Computed values

When a substitutional C dopant neighboring interstitial Cr (C_Si–Cr_i) in diamond cubic silicon (Fd-3m, No. 227) (in its lowest form at each charge) is calculated with r²SCAN (remark: the pair may not be bound), the E(+/0) - E_VBM is 0.28 eV, the shift per unit pressure of the (+1/0) defect level measured from the valence band edge, E_T − E_V is 41 meV/GPa and the d[E_C − ε(+1/0)]/dP is -59 meV/GPa. We ran ωB97M-V//ωB97X-D3(BJ) on the gas-phase dissociative electron attachment e⁻ + SiH(OEt)3 → SiH(OEt)2 + OEt⁻ (remark: not checked against measurements) and found that its thermochemical onset at 0 K is 3.67 eV. We ran ωB97M-V//PBE0-D3(BJ) on the gas-phase reaction SiHMe3 + H2O → SiMe3(OH) + H2 (remark: not checked against measurements; the barrier from the reactants' complex may be much higher) and found that its ΔH‡ (298 K), one step, relative to separated reactants is 152.8 kJ/mol, its apparent Gibbs free energy barrier of the single step at 298 K and 1 bar, relative to infinitely separated reactants is 195 kJ/mol, its apparent Gibbs free energy barrier of the single step at 500 K and 1 bar, relative to infinitely separated reactants is 224 kJ/mol and its apparent Gibbs free energy barrier of the single step at 700 K and 1 bar, relative to infinitely separated reactants is 253 kJ/mol. We ran HSE06 on r2SCAN geometries on a Ga atom (bonded to 4 O; 3.75 Å from the defect) at interstitial H (charge +1; as a hydroxyl; nearest metals Ga at 2.4 Å, Zn at 2.4 Å, Ga at 2.6 Å, In at 2.9 Å and Ga at 3.1 Å) in amorphous In-Ga-Zn oxide (In:Ga:Zn = 1:3:6) (remark: such values missed their lab check; a learned potential made the glass) and found that its ⁷¹Ga quadrupolar coupling constant C_Q is -25.2 MHz. We ran rev-vdW-DF2//r2SCAN+rVV10 on the reaction O-H* + MoCp2H2 → O-MoH(C5H5)2* + H2 (MoCp2H2 = bis(cyclopentadienyl)dihydridomolybdenum) at a full inhibitor layer of (dimethylamino)trimethylsilane (bound by SiMe3(NMe2) + H* → SiC3H9* + C2H7N; 2.8 per nm²) on amorphous SiO2 surface with an OH density of 4.1 nm⁻² (1.45 nm² cell) (remark: not checked against measurements; one patch of a glass that a learned potential made; the slab has a lower form) and found that its ΔE, separated reactants → adsorbed products is 1.91 eV and its ΔE_rxn (separated reactants → separated products) is 1.71 eV. When the aqueous complexation reaction [Fe(H2O)6]³⁺ + C3H6NO2⁻ = [Fe(C3H7NO2)(OH)(H2O)4]²⁺ + H2O (ligand, in any protonation state: L-alaninate) is calculated with r2SCAN-D4/SMD//B3LYP-D4 with 12 explicit outer waters (remark: the same calculation in ωB97M-V/SMD missed its lab check; the method's mean absolute error on like measurements is 1.9 log units), the log10 of the association constant at 25 °C is 10.0. When the removal of one surface atom as ZnBr2(g) on InGaZnO4 (amorphous, initially bare) after 2-for-1 substitution of Br for O at 1.7 O sites per square nanometer (1.16 nm² cell) is calculated with RPBE//r2SCAN+rVV10 (remark: not checked against measurements; an upper bound; one patch of a glass that a learned potential made), the ΔE_rem (minimum over sites found, any ligands supplied by the surface) is 1.42 eV. When a surface Ti atom (bonded to 5 N, and to S of the adsorbate; 0.1 Å below the adsorbate-free surface's top heavy atom) beside intact adsorbed PhSH on bare TiN (100) substrate (coverage 0.86 per nm²) is calculated with PBEsol ΔSCF on r2SCAN+rVV10 geometries (remark: its lab check passed, but had no case like this; its calibration, in a metal, may not carry over), the Ti 2p3/2 core-level binding energy relative to E_F (calibrated against one experimental peak) is 454.80 eV.